Computed values

According to HSE12s, NbIrGa₅ (space group #123) (under 15 GPa pressure) has an electronic DOS in a window of about ±0.2 eV centered on the Fermi energy of 0.308 states/eV per atom.

At the HSE06 level, ordered Sn₀.₅Ge₀.₅InP₂ (space group #42) shows an electronic DOS in a window of about ±0.2 eV centered on the Fermi energy of 0.063 states/eV per atom.

According to SOGGA11, Mg7Sn (space group Fm-3m) (+3% biaxial strain in the (001) plane) has an electronic DOS in a window of about ±0.2 eV centered on the Fermi energy of 0.436 states/eV per atom, a strain-induced change in total energy of 6.258 meV per atom and a mean in-plane stress σ∥ (positive = tensile) of 1.170 GPa.

As measured, Fe3Ga (Fm-3m) has an ordered moment of 1.5 μB (for Fe, 298 K, site A). According to r2SCAN, D019 Fe₃Ga (space group #194) (parallel spins) has an electronic DOS in a window of about ±0.2 eV centered on the Fermi energy of 0.510 states/eV per atom, a spin polarization near EF of -33.16 % and a highest spin moment of any atom of 2.496 μ_B.

According to HSE06, ZrCu₄Cd (space group #216) has an electronic DOS in a window of about ±0.2 eV centered on the Fermi energy of 0.142 states/eV per atom, an isotropic shear modulus μ (Hill approximation) of 63.05 GPa, a VRH Young's modulus of 161.8 GPa, an elastic constant C11 of 194.2 GPa, an elastic constant C12 of 89.78 GPa and an elastic constant C44 of 71.54 GPa.

According to r2SCAN, Co₃B₂ (space group #74) (in the Ir₃B₂ lattice) has an electronic DOS in a window of about ±0.2 eV centered on the Fermi energy of 0.561 states/eV per atom, a spin polarization near EF of -41.82 % and a highest spin moment of any atom of 1.224 μ_B.

According to PBEsol, InMnVBr₆ (space group #149) has an electronic DOS in a window of about ±0.2 eV centered on the Fermi energy of 0.627 states/eV per atom, a spin polarization near EF of 99.95 % and a highest spin moment of any atom of 4.181 μ_B.

According to HSE06+D3(BJ), TiSe₂ (space group #166) has an electronic DOS in a window of about ±0.2 eV centered on the Fermi energy of 0.094 states/eV per atom.

According to MS1, Sc₅NiAg₄ (space group #123) has an electronic DOS in a window of about ±0.2 eV centered on the Fermi energy of 0.709 states/eV per atom.

At the MS-PBEl level, Sc3Zn4 (space group I4/mmm) shows an electronic DOS in a window of about ±0.2 eV centered on the Fermi energy of 0.798 states/eV per atom.

According to LDA, HNiTe₂ (space group #31) has an electronic DOS in a window of about ±0.2 eV centered on the Fermi energy of 0.349 states/eV per atom.

At the rVV10 level, HfSeTe (space group #156) shows an electronic DOS in a window of about ±0.2 eV centered on the Fermi energy of 0.185 states/eV per atom, an avg. Fermi velocity vF of 3.233 10⁵ m/s, an isotropic shear modulus μ (Hill approximation) of 20.02 GPa, a VRH Young's modulus of 49.50 GPa, an elastic constant C11 of 85.50 GPa and an elastic constant C12 of 17.78 GPa.

According to PBEsol, MgZrCu₄ (space group #216) has an electronic DOS in a window of about ±0.2 eV centered on the Fermi energy of 0.445 states/eV per atom.

According to PBEsol, Co₃AgCu₂ (space group #156) has an electronic DOS in a window of about ±0.2 eV centered on the Fermi energy of 0.739 states/eV per atom, a spin polarization near EF of -56.54 % and a highest spin moment of any atom of 1.639 μ_B.

According to TASK, Mo5V3 (space group Cmmm) has an electronic DOS in a window of about ±0.2 eV centered on the Fermi energy of 0.454 states/eV per atom.

According to BLYP, BaAl₂NbO₆ (space group #121) has an electronic DOS in a window of about ±0.2 eV centered on the Fermi energy of 0.591 states/eV per atom.